Task: estimate the r2SCAN shifted to the HSE06 gap result for Cu3O2(AsO4) (Cmc21).
Answer: refractive index na at 589 nm 2.67, real part of the refractive index for E ∥ b at 589 nm 2.20 and c-axis refractive index at 589 nm 2.60

Task: estimate the r²SCAN result for Ca4Ni2CuC5 (C2/m).
Answer: Ni 3d orbital occupancy per atom 8.8, occupied Ni 3d band center relative to the Fermi level -2.40 eV, Cu 3d orbital occupancy per atom 9.6, occupied Cu 3d band center relative to the Fermi level -3.44 eV, C 2p orbital occupancy per atom 3.6 and occupied C 2p band center relative to the Fermi level -4.92 eV

Task: estimate the HSE06 result for Bi3Se3S (P21/m).
Answer: calculated Eg 0.00 eV

Q: What does r²SCAN give for CuTi2Se4 (C2/m)?
A: The net magnetization is 0.00 μB/atom.

Q: What does r²SCAN give for Y3MnIn3Ge2 (P-62m)?
A: The calculated Eg is 0.00 eV.

Q: What does r²SCAN give for CsPtH2F8 (P-1)?
A: The ΔEf is -1.83 eV atom⁻¹.

Task: estimate the r²SCAN result for ScCo6Ge6 (P-62m).
Answer: ΔEf -0.21 eV atom⁻¹

Q: What does r²SCAN give for Ca2Au8Sn (C2/m)?
A: The CIELAB lightness L* is 86, the CIE 1976 a* coordinate is -1, the CIE b* is 6 and the colour coordinate C* (CIELAB) is 6.

Task: estimate the r²SCAN result for CsGaGeO4 (P6_3).
Answer: energy spacing of the two uppermost valence bands 0.00 eV

Task: estimate the r²SCAN result for Na2TlCdF8 (Pmmm).
Answer: local magnetic moment on Cd 0.09 μB

Q: What does r²SCAN give for BaScO3 (Pm-3m)?
A: The σ_abs/V for a small spherical nanoparticle in water at λ = 400–700 nm is 7.1 μm²/μm³ and the σ_abs/V for a small spherical nanoparticle in water at λ = 700–1350 nm is 30 μm²/μm³.

Task: estimate the r²SCAN result for ErV6Sn6 (P6/mmm).
Answer: unscreened Drude ħω_p 2.05 eV, lowest bare plasma energy over all polarisations 1.80 eV, lowest plasmon energy ħω_pl 16.86 eV, total solar absorptance of an opaque surface 47 %, light transmittance τv of a 10 nm layer 30 % and width of the photon-energy range with hyperbolic dispersion 0.00 eV

Q: What does r²SCAN give for Pt3Ge (Imma)?
A: The intraband plasma frequency is 1.72 eV, the RMS Fermi velocity is 3.10 ×10⁵ m/s, the bulk resistivity × electron mean free path is 53.7 ×10⁻¹⁶ Ω m², the min. plasma freq. is 1.65 eV, the ħω_p (max) is 1.79 eV and the resistivity–mean free path product along the best axis is 49.2 ×10⁻¹⁶ Ω m².

Task: estimate the r2SCAN shifted to the HSE06 gap result for CuMg14ZnO16 (Pmmm).
Answer: refractive index na at 589 nm 1.94, real part of the refractive index for E ∥ b at 589 nm 1.77 and c-axis refractive index at 589 nm 1.70

Q: What does r²SCAN give for KPt3AlO8 (Cm)?
A: The energy spacing of the two uppermost valence bands is 0.15 eV.

Task: estimate the r²SCAN result for Mn4Ni15Pd (P4/mmm).
Answer: local magnetic moment on Pd 0.27 μB